Simulation summary

Calculations on trigonal Sn₂GePb₉ (space group P3m1, No. 156) with r²SCAN+rVV10 yield a formation energy of 0.26 eV per atom. Calculations on CaLaNi2As2 (space group P-3m1) with SevenNet-0 (machine-learned potential) yield a formation energy of -0.96 eV per atom.